Simulation summary

[SCAN] Mn2NiCuBi2 [P-4m2]: electronic DOS in a window of about ±0.4 eV centered on the Fermi energy = 0.214 states/eV per atom, spin polarization around the Fermi energy = 49.25 %, largest local magnetic moment (spin contribution) = 4.168 Bohr magnetons
[r²SCAN+rVV10] SnGeSeTe [Pm]: effective mass of electrons = 0.20 m0
[PBE] InGa2N3 [Imm2]: mean atomic volume = 13.1 Å³ per atom
[PBE] MnFeCo2Pt2Ni2 [P4/mmm], 2 + 2 superlattice: formation energy per atom = -0.11 eV/atom
[PBE] LaNi2Ge2 [I4/mmm]: electronic DOS in a window of about ±0.4 eV centered on the Fermi energy = 0.769 states/eV per atom
[PBEsol] Mn2NiCuBiSb [P-4m2], 2 + 2 superlattice: D_calc = 8.685 g/cm^3, mean distance to the closest neighbouring atom = 2.570 Å, lattice parameter along the a axis = 4.232 Å, length of lattice vector c = 12.02 Å, average distance from Sb to its 10 nearest neighbors = 2.813 Å, average distance from Bi to its 10 nearest neighbors = 2.859 Å
[MACE-MPA-0 (machine-learned potential)] strontium titanium oxide (SrTiO3) [P4mm]: formation energy per atom = -3.30 eV/atom [experiment: SrTiO3 (Pm-3m): formation enthalpy = -400.9 kcal/mol (298 K)]
[PBE] Sc4AlGaN6 [Pmmm], 1 + 1 superlattice: hole effective mass mh* harmonically averaged over directions = 0.406 m0
[PET-OMat-S (machine-learned potential)] Fe2Co2NiPd [P3m1], 1 + 1 superlattice: elastic stiffness c44 = 41.81 GPa
[HSE06@PBE] indium(II) sulfide (InS), isolated sheet, two layers, parallel, S over S: conduction band minimum below the vacuum level = 4.39 eV
[PBE] CoCuAs2P2 [P1], 4 + 4 superlattice: D_calc = 5.729 g/cm^3, mean distance to the closest neighbouring atom = 2.275 Å, lattice parameter along the a axis = 3.496 Å, unit-cell parameter b = 4.999 Å, length of lattice vector c = 11.29 Å, average distance from As to its 4 nearest neighbors = 2.404 Å
[SevenNet-0+D3(BJ) (machine-learned potential)] bismuth(III) telluride (Bi2Te3), isolated sheet: formation energy per atom = -0.17 eV/atom
[SevenNet-l3i5 (machine-learned potential)] NaAgSe [P4/nmm], 1 + 1 superlattice: mean atomic volume = 24.2 Å³ per atom
[TPSS] ThCr2Si2-type SrCo2P2 [I4/mmm] (remark: doubtful: it includes the strain energy of another functional's geometry): formation energy per atom = -0.82 eV/atom
[PBE] NbTaSi4 [F222]: formation energy per atom = -0.49 eV/atom
[PBE] MoNi3 [Pmmn]: electronic DOS in a window of about ±0.4 eV centered on the Fermi energy = 0.839 states/eV per atom
[PET-MAD-S 1.6 (machine-learned potential)] Zr2MoWN4 [P-6m2], 2 + 2 superlattice: mean atomic volume = 12.8 Å³ per atom
[GFN1-xTB (tight binding)] InGaAsP [P-4m2], 4 + 4 superlattice: mean atomic volume = 24.6 Å³ per atom
[rev-vdW-DF2] GeBrI, isolated sheet (remark: doubtful): conduction band minimum below the vacuum level = 4.28 eV
[LDA] TaNbCN [P3m1]: electronic DOS in a window of about ±0.4 eV centered on the Fermi energy = 0.495 states/eV per atom
[PET-OMat-S (machine-learned potential)] MgPb2ZnTe4 [Cm]: mean atomic volume = 34.9 Å³ per atom
[BLYP] WSeTe, isolated sheet, two layers, turned 180°, Te over a hollow (remark: doubtful): conduction band minimum below the vacuum level = 4.31 eV
[rSCAN] BNbO4 [I41/amd] (remark: doubtful: it includes the strain energy of another functional's geometry): formation energy per atom = -2.76 eV/atom
[PET-OMat-S (machine-learned potential)] RuOs [P-6m2], 3 + 3 superlattice: mean atomic volume = 14.1 Å³ per atom